Calculated properties

| Formula | Space group | System | experiment | Method | Remark | Result |
|---|---|---|---|---|---|---|
| ordered W0.5Mo0.5S0.25Te1.75 | Pm, No. 6 | +2% uniaxial strain along [100] | - | rev-vdW-DF2 | - | energy relative to the unstrained cell 3.645 meV/atom; uniaxial stress, positive in tension 2.402 GPa |
| SiGe3O8 | C2 | +2% uniaxial strain along [010], other dimensions held | - | PBE | - | hole mass (harmonic mean over directions) 2.708 m_e |
| ordered In0.5Ga0.5N | P-4m2, No. 115 | - | - | GFN1-xTB (tight binding) | - | volume 14.8 Å³/atom |
| rutile (TiO2) | - | +1% biaxial strain in the (001) plane | - | PBEsol | - | strain normal to the (001) plane -0.623 % |
| MgCdZn2Se4 | Cm | - | - | PBEsol | - | volume 24.8 Å³/atom |
| rock-salt AlN | - | +3.6% shear strain between [001] and [110] | - | PBEsol | - | energy relative to the unstrained cell 10.42 meV/atom; shear stress 11.21 GPa |
| ordered MgS0.25Se0.25Te0.5 | P-42m, No. 111 | - | - | PET-OMat-S (machine-learned potential) | - | volume 29.4 Å³/atom |
| Ga2NP | P-6m2 | on the lattice of Al2NP | - | PBE+rVV10L | doubtful | density of states within about 0.2 eV of the Fermi level 0.055 states/eV per atom |
| ordered Hf0.5Zr0.5O2 | Cmmm, No. 65 | - | - | LDA | - | calculated smallest direct gap 3.621 eV |
| ordered SrZr0.5Ti0.5O3 | I4/m, No. 87 | - | - | r2SCAN+rVV10 | doubtful: it includes the strain energy of another functional's geometry | formation energy -3.61 eV/atom |
| GeSi7C8 | R3m | - | - | PBEsol | - | electron effective mass 0.45 m_e |
| TaNbO5 | Pmn21, No. 31 | +2.4% biaxial strain in the (001) plane | - | PET-MAD-S 1.6 (machine-learned potential) | - | energy relative to the unstrained cell 11.06 meV/atom; mean in-plane stress, positive in tension 4.951 GPa |
| BiSbTe3 | - | two-dimensional (2D) nanosheet | - | HSE06@PBE | - | calculated band gap 1.18 eV |
| PtNi3Si4 | R3, No. 146 | - | - | r2SCAN | - | volume 12.0 Å³/atom |
| Au3Sb | Pmm2, No. 25 | - | - | PBEsol | - | density 15.46 g/cm³; mean distance to the nearest neighbour 2.878 Å; lattice constant a 3.448 Å; lattice constant b 4.491 Å; lattice constant c 4.943 Å; mean distance from the Au site to its 12 nearest neighbours 3.027 Å |
| ordered Si0.5Ge0.25Sn0.25 | P-4m2, No. 115 | -1% uniaxial strain along [001] | - | MACE-MPA-0 (machine-learned potential) | without LO-TO splitting | highest zone-center phonon 320 cm-1 |
| rock-salt KCl | Fm-3m | - | static permittivity 4.68 (face-centered cubic, at 1 MHz) | LDA | - | static dielectric constant 4.7 |
| IrPtNi6Si8 | Pm, No. 6 | - | - | PBEsol | - | density of states within about 0.4 eV of the Fermi level 0.280 states/eV per atom |
| Ru2PtNi | P3m1 | -1.5% biaxial strain in the (0001) plane, other dimensions held | - | PBEsol | - | mean Fermi velocity 3.268 10⁵ m/s; energy relative to the unstrained cell 13.68 meV/atom; mean in-plane stress, positive in tension -11.43 GPa |
| PtPdNi2Si4 | Pm | -3.6% biaxial strain in the (010) plane | - | PBE | - | density of states within about 0.2 eV of the Fermi level 0.317 states/eV per atom; energy relative to the unstrained cell 17.63 meV/atom; mean in-plane stress, positive in tension -6.062 GPa |
| TaWS2Se2 | P3m1 | -1.5% biaxial strain in the (0001) plane | - | PBE+D3(BJ) | - | density of states within about 0.2 eV of the Fermi level 0.434 states/eV per atom; energy relative to the unstrained cell 7.269 meV/atom; mean in-plane stress, positive in tension -3.960 GPa |
| SnPb2S3 | Immm, No. 71 | - | - | PBEsol | - | formation energy -0.52 eV/atom |
| Co6ZrSiGe5 | P6mm | +3% biaxial strain in the (0001) plane | - | PBEsol | - | strain normal to the (0001) plane -1.525 % |
| Ge2Sc2Se5 | P-3m1, No. 164 | - | - | rev-vdW-DF2 | - | density 4.946 g/cm³; mean distance to the nearest neighbour 2.719 Å; lattice constant a 3.915 Å; lattice constant c 15.94 Å; mean distance from the Sc site to its 6 nearest neighbours 2.742 Å |